First-principles data

formula & case & method & remark & equilibrium charge state for any Fermi level position in the Si gap [e] \\
\hline
Si dangling bond (backed by two O and one Si) with added SH near the interface of SiO2 on Si(001) (model 2) & 0.9 Å from interface 1 on the amorphous SiO$_2$ side & HSE & one site in one model; shallow levels aren't counted; a lower structure may be missing; its depth differs with its charge & 0.00 \\
P on Si's site near the interface of HfO2/SiO2 on Si(001) & 7.2 Å inside the Si from interface 1, where its top (001) surface meets SiO$_2$ & HISS & one site in one model; shallow levels aren't counted & 1 \\